Calculated properties

r²SCAN run on BiMgF7 in C2/c finished: magnetization M = 0.00 μB/atom
r²SCAN run on ZnAl3SiN5 in #1 finished: magnetization M = 0.00 μB/atom
r²SCAN+rVV10 run on ordered CsSnI0.5Br2.5 in #127 finished: magnetization M = 0.00 μB/atom
GGA-PBE run on Bi2Si3O9 in R3 finished: magnetization M = 0.00 μB/atom
r²SCAN+rVV10 run on MgSb2O6 in #162 finished: magnetization M = 0.00 μB/atom
r²SCAN run on K2LiFe3Se4 in #12 finished: magnetization M = 0.00 μB/atom
HSEsol run on orthorhombic GeTe finished: magnetization M = 0.00 μB/atom
HSE06 run on Li2Hf3O7 in P21/m finished: magnetization M = 0.00 μB/atom
r²SCAN run on Sr2(CO3)(SO3) in #6 finished: magnetization M = 0.00 μB/atom
r²SCAN run on Tl2TeCl6 in #225 finished: magnetization M = 0.00 μB/atom
r²SCAN run on Ca4LaSbTe4 in #63 finished: magnetization M = 0.00 μB/atom
HSE06 run on BaSiO3 in P212121 finished: magnetization M = 0.00 μB/atom
GGA-PBE run on VCr6Al in #123 finished: magnetization M = 0.32 μB/atom
r²SCAN run on OII-HfO2 finished: magnetization M = 0.00 μB/atom
r²SCAN+U run on schafarzikite (FeSb2O4) finished: magnetization M = 0.00 μB/atom
GGA-PBE run on inverse perovskite Dy3InN (remark: 4f moments left out) finished: magnetization M = 0.00 μB/atom